1. GaSb-I, N$_{Sb}$ center, electrically neutral: PBEsol (remark: the host's gap nearly or wholly closes in this functional; sensitive to a small gap between the defect's levels) N–Ga stretching force constant for the 4 nearest Ga neighbors 3.4 eV/Å²